Crystal, Case, Theory, Remark, Result
clean amorphous InGaZnO4, "C atom (bonded to 3 H and In; C-In 2.16 Å) of intact adsorbed (3-dimethylaminopropyl)dimethylindium, adsorbed at a surface density of 0.86 × 10¹⁴ per cm²", PBEsol ΔSCF on r2SCAN+rVV10 geometries, "not checked against measurements; one small patch, and a learned potential made the glass; partly dissociated, with a bond stretched by over 18%; at best metastable, as a reacted form is lower", core-level C 1s binding-energy shift (relative to C bonded to 3 H and In in gaseous InMe2(dmp)) 1.26 eV
WF(NH2)⁺ → WF⁺ + NH2 (gas phase), -, ωB97M-V//ωB97X-D3(BJ), not checked against measurements, ΔE_diss(0 K) 4.99 eV
first intermediate in the aqueous cleavage of the Si-N bond of Si(NH2)2F-NHSiH3 (a cluster model of silicon nitride) by F⁻, "2 further explicit waters, etchant at 1 mol/L, associative path; at this point: adduct", B3LYP-D4/C-PCM, -, Si–N(leaving group) distance 1.758 Å; length of the new Si-O bond 1.846 Å; new bond–leaving group bond angle 89 deg
aqueous-phase peracetic acid oxidation of the Ge-Si bond in a Ge(SiH3)(OH)2-SiH3 cluster representing SiGe, "alternative path (not the lowest found) via multi-step oxidation, 3 extra explicit waters, 1 M etchant", ωB97M-V/SMD//B3LYP-D4, this method missed its lab check; ωB97M-V's barriers for Ge and SiGe are far above those from measured etch rates, Gibbs energy of activation at 25 °C taken as the largest increase from the reactants or any preceding minimum 78.6 kJ mol⁻¹
polar orthorhombic (Pca21) Hf0.5Zr0.5O2, "(111) film at -3% biaxial strain, one quasi-random Hf16Zr16O64 cell", r2SCAN+rVV10, -, effective coordination number (ECN) of Hf 6.7; average bond length lav of Hf 2.110 Å; effective coordination number (ECN) of Zr 6.8; average bond length lav of Zr 2.123 Å; effective coordination number (ECN) of O 3.4; average bond length lav of O 2.115 Å
wurtzite Al0.67Sc0.33N with Gd on 8.33% of the cation sites, "stress-free, one quasi-random Al28Sc16Gd4N48 cell, uniform polarization reversal through the layered hexagonal structure", r2SCAN+rVV10, this method missed its lab check; real films switch at far lower fields, "Ec (intrinsic, max. path slope, forward) 13.9 MV/cm; intrinsic coercive field from the maximum slope of the switching path, backward 14.1 MV/cm"
isolated neutral Co–Os atom pair, for the lowest-energy unrestricted determinant found, scalar-relativistic PBE0, unlike r2SCAN's, N↑ − N↓ at 1 Å separation 1; N↑ − N↓ at 1.5 Å separation 1
one W atom on free-standing monolayer h-BN with a six-atom hole (one ring), relaxed adsorption geometry, r2SCAN+rVV10, -, "Bader charge on the W atom 0.98 e; Hirshfeld spin population of W, N↑ − N↓ 3.26 μ_B; total magnetic moment 4 μ_B; d_min(W–N) 2.13 Å; d_min(W–B) 2.26 Å"